Computed values

1. ScAlO3 (space group R3m, no. 160): r²SCAN density 3.84 g/cm3, decomposition energy (negative if stable) 49 meV atom⁻¹, cohesive energy (E_coh) 6.76 eV atom⁻¹; vs experiment: ScAlO3 (perovskite, Pnma): density = 4.28 g/cm³